{"formula": "Cs2TiOF4", "sg": "Cmcm", "xc": "r2SCAN with spin–orbit coupling", "spin-orbit-induced spin splitting in the valence band [meV]": 0.00, "VB spin-splitting coefficient α [eV Å]": 0.00, "CB spin splitting [meV]": 0.00, "spin-splitting coefficient α for conduction electrons [eV Å]": 0.00}
{"formula": "ordered BaMg2In1.5Al0.5", "sg": "P-4m2", "xc": "r2SCAN meta-GGA", "number of 5p electrons per barium atom in filled states": 6.0, "band center ε_5p − E_F of occupied Ba states [eV]": -13.69, "number of 5s electrons per indium atom in filled states": 1.6, "band center ε_5s − E_F of occupied In states [eV]": -5.30, "number of 5p electrons per indium atom in filled states": 3.3, "band center ε_5p − E_F of occupied In states [eV]": -1.41}